First-principles data

[DFT (PBEsol)] trigonal Ga2NbTi3N2 (space group P3m1): volume = 12.9 A^3/atom
[SevenNet-l3i5 (machine-learned potential)] orthorhombic PdNi2W3Ti6 (space group Immm): formation enthalpy = -0.30 eV atom⁻¹
[WC] tetragonal In2CuPSe2 (space group I-4m2), 2 GPa (remark: without LO-TO splitting): highest phonon wavenumber at q = 0 (without LO–TO splitting) = 322 cm^-1
[PBEsol+DMFT] tetragonal MoHfN (space group P4/nmm): largest persistent d-electron local moment in the paramagnet = 0.064 Bohr magnetons, largest instantaneous d-electron local moment = 1.726 Bohr magnetons, quasiparticle mass enhancement = 1.069
[DFT-LDA] MnCoNiIn (space group F-43m): calculated VBM–CBM gap = 0.00 eV
[SevenNet-0 (machine-learned potential)] cubic AlAgPdHf (space group F-43m): softest optical mode frequency at q = 0 (negative if unstable) = 88.14 cm^-1
[PET-OMAD-S (machine-learned potential)] MoPt2 (space group Immm), -3% uniaxial strain along [010], other dimensions held: elastic strain energy = 18.62 meV per atom, tension-positive uniaxial stress = -13.79 GPa
[SevenNet-l3i5 (machine-learned potential)] rhombohedral Sn2RbCsO3 (space group R-3m): bulk modulus B0 = 23 GPa
[DFT (PBEsol)] orthorhombic CdCu2SiSe2Te2 (space group Fmm2): volume = 24.6 A^3/atom
[r²SCAN+D3(BJ)] PoGa2S4 (space group I4/m): volume = 23.8 A^3/atom
[HSE06 hybrid DFT] orthorhombic Ag2BaSiSe4 (space group I222): calculated VBM–CBM gap = 1.26 eV; vs experimental value: Ag2BaSiSe4 (tetragonal, I-42m): band gap = 1.83 eV
[PET-OMat-S+D3(BJ) (machine-learned potential)] low quartz (silicon dioxide), +0.5% uniaxial deformation along [0001]: average lattice thermal conductivity at room temperature = 7.220 W/m·K, κL perpendicular to c at room temperature = 5.332 W/m·K, c-axis phonon thermal conductivity κph at room temperature = 11.00 W/m·K, mean phonon thermal conductivity κph at room temperature, excluding phonon-isotope scattering = 7.238 W/m·K; vs experimental value: unstrained SiO2 (low quartz, P3121): thermal conductivity = 6.5 W/(m K) (single crystal, in the basal plane, 298 K); unstrained SiO2 (quartz, P3121): thermal conductivity = 7.69 W/(m K); unstrained SiO2 (α-quartz, P3121): thermal conductivity = 12.1 W/(m K) (single crystal, along c)
[rVV10] orthorhombic Cd3S2Se (space group Immm): N(E) within ~0.2 eV of EF = 0.188 states/eV per atom
[r2SCAN meta-GGA] tetragonal MoTa3 (space group P4/mmm): volumetric mass density = 15.31 g cm⁻³, mean distance to the closest neighbouring atom = 2.823 Å, lattice constant a = 4.611 Å, c-axis length = 3.258 Å, Ta-site bond distance averaged over the first neighbor shell = 2.976 Å
[PET-MAD-S 1.6 (machine-learned potential)] trigonal Zn2MgSeTe2 (space group P3m1): softest optical mode frequency at q = 0 (negative if unstable) = 36.28 cm^-1, average lattice thermal conductivity at room temperature = 8.246 W/m·K, κL perpendicular to c at room temperature = 8.999 W/m·K, c-axis phonon thermal conductivity κph at room temperature = 6.739 W/m·K, mean phonon thermal conductivity κph at room temperature, excluding phonon-isotope scattering = 8.593 W/m·K
[DFT (PBEsol)] tetragonal BiGaPt2Zr2 (space group I-42d): Debye characteristic temperature from elastic data = 273.7 K